Calculated properties

- a bilayer of GaSe-type Ga2SSe (S-Ga-Ga-Se from the bottom) in AbbA AbbA stacking, sites lettered from the bottom, anions in capitals: rev-vdW-DF2 (remark: not checked against measurements; sensitive to the choice of valence shells) total energy minus that of the AbbA BccB stacking sequence 65.92 meV per unit cell, perpendicular distance between facing atomic planes of neighbouring layers 3.805 angstrom
- bilayer of GaSe-type Ga2SeTe (Se-Ga-Ga-Te from the bottom) midway between AbbA BccB and AbbA CaaC stacking, stacking order: bottom → top, anions: uppercase: DFT (LDA) (remark: not checked against measurements) total energy minus that of the AbbA BccB stacking sequence 22.31 meV per unit cell, perpendicular distance between facing atomic planes of neighbouring layers 3.334 angstrom, electrostatic potential jump from the vacuum below to the vacuum above 593.2 mV
- bilayer of GaSe-type GaInSe2 (Se-Ga-In-Se from the bottom) in AbbA AbbA stacking, stacking order: bottom → top, anions: uppercase: r2SCAN+rVV10 (remark: not checked against measurements) total energy minus that of the AbbA BccB stacking sequence 76.00 meV per unit cell, perpendicular distance between facing atomic planes of neighbouring layers 3.906 angstrom, electrostatic potential jump from the vacuum below to the vacuum above -462.2 mV